Task: estimate the r2SCAN+rVV10 result for HfTa2C3 in Cmcm (remark: doubtful).
Answer: average DOS within approximately ±0.4 eV of the Fermi level 0.265 states/eV per atom

Q: What does LDA give for AgBiAsI in R3m, No. 160?
A: The volume per atom is 26.8 Å^3/atom.

Q: What does SevenNet-l3i5 (machine-learned potential) give for NiAs-type MnSe (+1% biaxial strain parallel to (0001))?
A: The strain-induced change in total energy is 1.401 meV/atom and the mean in-plane stress σ∥ (positive = tensile) is 1.170 GPa.

Q: What does LDA give for MnNBr in P-6m2, No. 187 (P = 4 GPa) (remark: not the ground state)?
A: The magnetic moment is 1.33 μ_B/atom.

Task: estimate the SCAN result for ordered Si0.5Ge0.5O2 in P1, No. 1 (remark: doubtful: it includes the strain energy of another functional's geometry).
Answer: energy relative to the P21 ordering -20.51 meV/atom

Task: estimate the MACE-MPA-0 (machine-learned potential) result for Zr3Fe4Sb2 in P-62m, No. 189 (+1.5% uniaxial strain parallel to [11-20]).
Answer: volume per atom 17.9 Å^3/atom

Q: What does r2SCAN give for MnCo2B2O6 in Pnnm?
A: The largest local spin magnetic moment μ_spin is 4.530 μB.

Task: estimate the EAM (force field) result for FeCoPdNi in Pmmm, No. 47 (+3% uniaxial strain parallel to [010]).
Answer: volume per atom 12.4 Å^3/atom